| formula | case | functional | remark | initial-state Hf 4f binding-energy shift caused by the defect (one atom 4.4 Å from the defect's centre) [eV] |
|---|---|---|---|---|
| non-crystalline HfO₂ layer over a non-crystalline In₂O₃ underlayer | O vacancy with added 2 F (charge 0; 0.8 Å into the amorphous In2O3 from the interface; nearest its centre are F at 1.1 Å, F at 1.4 Å and In at 1.8 Å) in a stack | PBEsol on HSE06 geometries | atoms' shifts narrowly missed their lab check; one small model of the interface | -0.09 |